Computed values

| Formula | Space group | Functional | Volume [Å³ per atom] |
|---|---|---|---|
| orthorhombic niobium manganese silicide Nb11MnSi24 | C222, no. 21 | DFT-r2SCAN | 14.4 |
| NbZn2Ga | P4/mmm | revTPSS | 14.7 |
| cubic calcium nickel sulfide Ca16NiS15 | Im-3m, no. 229 | DFT-r2SCAN | 23.1 |
| irarsite (IrAsS) | P213, no. 198 | DFT-HSE06 | 16.1 |